Calculated properties

We ran r2SCAN meta-GGA on monoclinic Pt₆Ba₂GeSi (space group #12) and found that its mean imaginary part of the interband dielectric function from 800 to 2500 nm is 29.
When NbMnPt2 (space group P4/mmm) is calculated with r2SCAN meta-GGA, the mean imaginary part of the interband dielectric function from 800 to 2500 nm is 25.